Simulation summary

formula  system  theory  remark  result
antipolar orthorhombic (Pbca) Hf$_{0.5}$Zr$_{0.5}$O$_{2}$ doped with 9.38 cat.% Mg, charge-compensated by oxygen vacancies on 4.69% of the O sites  stress-free, one quasi-random Zr15Hf14Mg3O61 cell  PBEsol  not checked against measurements  energy relative to the polar orthorhombic Pca2_1 phase -13.3 meV per formula unit
amorphous In-Ga oxide (In:Ga = 2:1)  Ga atom (bonded to 4 O; to 5 O without the defect; 2.11 Å from the defect) at an O vacancy holding two H (charge +2; as one H on metal and a hydroxyl; the missing O was bonded to 3 In and 1 Ga; nearest metals In at 2.1 Å, Ga at 2.1 Å, In at 2.4 Å, In at 2.6 Å and In at 3.3 Å)  r²SCAN  not checked against measurements; a learned potential made the glass; without the cell's charged background, about 0.2 eV higher per unit of positive charge; with the core hole its sign may differ  Ga 1s XPS binding energy shift (initial-state approximation) referenced to the mean of all Ga sites in the defect-free film 0.38 eV; Ga 1s binding energy shift in the initial-state approximation, relative to the same atom without the defect 0.45 eV
Th at the Ir(111)/TaN(0001) coincidence interface with N-terminated WC-type TaN  substituting on the most open Ir site, one solute atom per 1.02 nm², matched at 16:13 surface cells, rotated by 13.9°, TaN strained by 2.7% and 2.7%  r²SCAN  not checked against measurements; an idealized interface, with no sites tried inside the TaN  segregation energy from substitutional solution in bulk iridium (negative when the solute is bound) -4.62 eV
bare Cu(111) surface  ordered monolayer of the thiol C7H8S (R-SH → RS* + ½ H2, R = benzyl), 4.55 molecules per nm², 2 per cell  rev-vdW-DF2  this kind of calculation missed its lab check; without the metal adatoms that real thiolates bind; such tilts were far too large  average cant angle of the tails, measured from the surface normal 16 degrees